Calculated properties

[PBE] orthorhombic Ag3In3SnSb (space group Pmm2): computed band gap = 0.00 eV
[HSE06] tetragonal SnO2 (space group P4_2/nmc): computed band gap = 2.15 eV [lab value: SnO2 (tetragonal): band gap = 3.6 eV (bulk value)]
[MS2] monoclinic In2AlAs3 (space group Pm), uniaxial strain ε = +1.2% along [100]: computed band gap = 0.61 eV
[HSE06] tetragonal ordered Sr0.5Ca0.5TiO3 (space group P4/mmm), 8 GPa: computed band gap = 3.47 eV
[r2SCAN] CoAl (space group P3m1): computed band gap = 0.00 eV [lab value: CoAl (Pm-3m): band gap = 0 eV (metallic, no gap)]
[PBE+D3] tetragonal BaAl4 (space group I4/mmm), +4.5% (001) biaxial strain, out-of-plane dimension fixed: computed band gap = 0.00 eV
[PBE] WReS3Se, sheet, +3% uniaxial strain in its plane, at right angles to a shortest lattice vector, other dimensions held: computed band gap = 0.00 eV
[HSE06] monoclinic HfSnS4 (space group P2_1/m): computed band gap = 0.76 eV
[PBE] trigonal Sb2AlP2As (space group P3m1): computed band gap = 0.25 eV
[PBE] tetragonal Pb3HfSn2O9 (space group P4/mmm), 10 GPa: computed band gap = 2.36 eV
[rSCAN] triclinic SrFe2P4O14 (space group P-1), (001) in-plane biaxial strain of -1.5% (remark: not the ground state): computed band gap = 1.47 eV
[PBE] ordered AlSe0.5S0.5, 2D form: computed band gap = 2.08 eV
[LDA] trigonal Co3Ni4Ge4 (space group P3m1), (11-20) in-plane biaxial strain of -1%: computed band gap = 0.00 eV
[r²SCAN+rVV10] rhombohedral Zn2AsBr (space group R3m): computed band gap = 0.00 eV
[PBEsol] trigonal Ga3N2Sb (space group P3m1), using the Ga3N2As cell parameters: computed band gap = 0.00 eV
[HSE06@PBE] Ta2O5 (space group Cmmm), +1% biaxial strain in the (001) plane, other dimensions held: computed band gap = 3.95 eV [lab value: unstrained Ta2O5 (phase not stated): band gap = 3.9 eV]
[HSE06] trigonal HfZrCrN3 (space group P3m1), +1.5% [1-100] uniaxial strain, lateral dimensions fixed: computed band gap = 0.00 eV
[PBE] In2GaAlSb4 (space group Pmm2), +1.5% uniaxial strain along [010]: computed band gap = 0.00 eV
[PBEsol] SnPtS4, sheet: computed band gap = 1.18 eV
[MS2] tetragonal HgBe2SeTe2 (space group I-4m2): computed band gap = 0.98 eV
[PBEsol] orthorhombic Cu2GeTe3 (space group Imm2), (100) in-plane biaxial strain of +1%: computed band gap = 0.00 eV
[PBEsol] TaTi4C5 (space group R-3m): computed band gap = 0.00 eV
[GW (G0W0@PBE)] wurtzite SiC, -1.5% [0001] uniaxial strain, lateral dimensions fixed: computed band gap = 3.15 eV [lab value: unstrained SiC (2H, P63mc): band gap = 3.2 eV]
[HSE06] CuAu-type In0.5Ga0.5As: computed band gap = 0.39 eV [lab value: In0.5Ga0.5As (alloy, F-43m): band gap = 0.75 eV]